Simulation summary

MoCa₂SeO₈ (I-4, No. 82) (periodic 1/1 multilayer) was studied in r2SCAN meta-GGA, where its computed VBM–CBM gap equals 4.2 eV.